Simulation summary

CF₂Ho₂ in P-3m1
functional: DFT (r2SCAN)
principal EFG component Vzz at the C site: 0.049 ×10²¹ V/m²
asymmetry parameter of the electric field gradient at C: 0.00
principal EFG component Vzz at the F site: 0.25 ×10²¹ V/m²
asymmetry parameter of the electric field gradient at F: 0.00

CrRh₉W₂ in P4/mmm
functional: DFT (r2SCAN)
principal EFG component Vzz at the W site: -0.69 ×10²¹ V/m²
asymmetry parameter of the electric field gradient at W: 0.00
principal EFG component Vzz at the Cr site: 0.49 ×10²¹ V/m²
asymmetry parameter of the electric field gradient at Cr: 0.00
Cr quadrupolar coupling constant CQ (absolute value): 1.79 MHz
highest ν_NQR(Cr): 0.894 MHz

B₃EuNiO₇ in Cmme
functional: r2SCAN+U
principal EFG component Vzz at the Ni site: -4.44 ×10²¹ V/m²
asymmetry parameter of the electric field gradient at Ni: 0.23
Ni quadrupolar coupling constant CQ (absolute value): 17.4 MHz
highest ν_NQR(Ni): 8.78 MHz

Mn₂Rh₃Sn in Cmmm
functional: DFT (r2SCAN)
principal EFG component Vzz at the Sn site: 2.55 ×10²¹ V/m²
asymmetry parameter of the electric field gradient at Sn: 0.98